Na5Pr4Si4O16F in I-4, substitutional phosphorus on the silicon site (PSi), in the growth that favours it most; r2SCAN with HSE06 band edges; ΔH_f (E_F = E_VBM + E_g/2): -0.50 eV